Simulation summary

We ran optB88-vdW on TiSn3O8 in P3m1 and found that its hole effective mass (harmonic mean over directions) is 3.344 mₑ.

We ran r²SCAN on a (001) slab of c-Si (film thickness: 8.2 Å, termination: H) and found that its surface formation energy with respect to the bulk and H2 molecules is 0.519 J/m2.

We ran RPBE on a neutral vacancy on the Pb sublattice in SnPb in F-43m, no. 216 (32-atom supercell, Pb-rich conditions) and found that its formation energy is 1.5 eV.

When the (110) surface of rock-salt TiN in Fm-3m (10.5 Å film) is calculated with PBE, the mean nearest-neighbour distance is 2.059 Å, the extent of the slab's atomic coordinates along the surface normal is 8.935 Å and the minimum atomic pair distance r_min is 1.989 Å.

Measurements on Ni2SiO4 (Fd-3m) find a = 8.02 Å (spinel, high-pressure phase). When Ni2SiO4 in Fd-3m is calculated with PBE, the lattice parameter a is 8.124 Å.

We ran PBE on a neutral vacancy on the Sr sublattice in Cu4SrAs2 in R-3m, no. 166 (28-atom supercell, referenced to the pure elements) and found that its formation energy is 2.6 eV.

We ran PBEsol on the (001) surface of AgAl3 in C2/m (9.6 Å film) and found that its mean nearest-neighbour distance is 2.719 Å, its extent of the slab's atomic coordinates along the surface normal is 8.376 Å and its minimum atomic pair distance r_min is 2.662 Å.

We ran PBEsol on a (100) slab of CuCoCr in Imm2, no. 44 (3.7 Å thick layer) (remark: doubtful) and found that its γ_surf is 2.8 J/m2.

We ran PBE on a neutral Si vacancy (site 5 of 5) in SnGeSi14 in P-42m (32-atom cell, from the pure elements) (remark: doubtful: it includes the strain energy of another functional's geometry) and found that its formation energy is 3.3 eV.

When a (110) slab of W3Nb2 in C2/m, no. 12 (12.8 Å thick layer) is calculated with AM05, the theoretical VBM–CBM gap is 0.0 eV.

When Mo3TiC2N2 in P-3m1, no. 164 is calculated with LDA, the cell volume per atom is 10 Å³/atom.

We ran SCAN on TiSiO4 in Pmc21 (remark: doubtful: it includes the strain energy of another functional's geometry) and found that its enthalpy of formation is -3.1 eV atom⁻¹.

When PtIrGeSi in Pmc2_1, no. 26 is calculated with PBEsol, the enthalpy of formation is -0.6 eV atom⁻¹.

Measurements on GaSb (F-43m) find an electron affinity of 4.06 eV (approximate value). When a (10-10) slab of wurtzite GaSb (15.2 Å thick layer) is calculated with PBE, the electron affinity (EA) is 4.1 eV.

We ran PBE on the (110) surface of YScN2 in P4/mmm (4.7 Å film) and found that its electron affinity (EA) is 2.4 eV.

We ran PBEsol on ordered CuS0.5Se0.5 in P3m1, no. 156 and found that its DOS within ~0.4 eV of E_F is 0.324 states/eV per atom.

When a neutral Ti-on-Zr antisite (4-fold site) in HfZr2TiO8 in Pm (24-atom cell, from the pure elements) is calculated with r²SCAN (remark: doubtful: it includes the strain energy of another functional's geometry), the formation energy is 1.5 eV.

We ran PBE on a (11-20) slab of α-GeTe in R3m, no. 160 (16.9 Å thick layer) and found that its γ_surf is 0.2 J/m2.

We ran PBE on the (111) surface of delta-TiH2 in Fm-3m (12.8 Å film) and found that its workfunction is 4.1 eV.

In the lab, Ta2O5 (phase not stated) shows a formation enthalpy of -486 kcal/mol (298 K). When Ta2O5 in Cmmm is calculated with LDA, the enthalpy of formation is -3.2 eV atom⁻¹.

When Zr2TiHfBa4O12 in I4/mmm, no. 139 is calculated with PBEsol, the cell volume per atom is 14 Å³/atom.

We ran PBE on Cu2MnNiAs2 in P21/m and found that its DOS within ~0.4 eV of E_F is 0.491 states/eV per atom, its electron spin polarization in an energy window around E_F is 8.17 % and its max. atomic spin moment m_s is 3.465 μ_B.

When a neutral vacancy on the Cr sublattice in Cr2MgO4 in I4_1/amd, no. 141 (28-site supercell) is calculated with PBE, the M_tot per cell is 2.02 μ_B and the max. atomic spin moment m_s is 3.013 μ_B.

We ran PBE on neutral interstitial Li in MoWSe3Te in P3m1, no. 156 (24-site supercell) and found that its theoretical largest energy gap near the Fermi level is 0.607 eV and its theoretical gap between the highest occupied and lowest unoccupied levels is 0.000 eV.

Experimentally, the (001) surface of Mo (Im-3m) has a work function of 4.5 eV (single crystal, (001) face, thermionic emission). When a (001) slab of bcc Mo (6.3 Å thick layer) is calculated with r2SCAN+rVV10, the workfunction is 3.9 eV.

We ran PBEsol on Bi substituting for Cd in CdHgSSe in R3m (1 in 7) and found that its ΔE_sub is 1.5 eV.

When E-phase NiTiSi is calculated with RPBE, the DOS within ~0.4 eV of E_F is 0.553 states/eV per atom.

When Fe2P in P4/nmm is calculated with PBE, the lattice parameter a is 3.464 Å and the lattice parameter c is 5.709 Å.

We ran r2SCAN+rVV10 on a neutral vacancy on the Se sublattice in ZrTiS2Se2 in P-3m1, no. 164 (24-site supercell) and found that its mean radial displacement of the defect's first coordination shell (positive outward) is 0.013 Å and its largest atomic shift in the host crystal is 0.021 Å.

We ran PBEsol on Cd3Os4Si3 in C2/m, no. 12 and found that its DOS within ~0.4 eV of E_F is 0.656 states/eV per atom.

We ran LDA on a Bi substitutional on Se in Al2MgS2Se2 in R-3m, no. 166 (1 in every 8, with -2.4% equibiaxial strain parallel to (0001) in the ordered crystal's frame) and found that its theoretical largest energy gap near the Fermi level is 1.401 eV and its theoretical gap between the highest occupied and lowest unoccupied levels is 0.000 eV.

When the (001) surface of Mo4GaSe8 in F-43m (5.1 Å film) is calculated with MACE-MPA-0 (machine-learned potential), the γ_surf is 0.3 J/m2.